{"compound": "Sr4Rh4PbSi3", "space_group": "I4mm", "method": "GGA-PBEsol", "elastic stiffness c33 [GPa]": 18.08, "elastic stiffness c44 [GPa]": 27.08, "Poisson's ratio νH in the Hill approximation": 0.192, "longitudinal sound velocity vl (polycrystalline) [km s⁻¹]": 3.381, "transverse sound velocity vt of the polycrystalline aggregate [km s⁻¹]": 2.089, "Debye temperature from elastic constants [K]": 238.3}
{"compound": "ScSiY", "space_group": "I4/mmm, no. 139", "method": "r²SCAN", "elastic stiffness c33 [GPa]": 190.4, "elastic stiffness c44 [GPa]": 51.17, "Poisson's ratio νH in the Hill approximation": 0.216, "longitudinal sound velocity vl (polycrystalline) [km s⁻¹]": 6.254, "transverse sound velocity vt of the polycrystalline aggregate [km s⁻¹]": 3.766, "Debye temperature from elastic constants [K]": 436.6}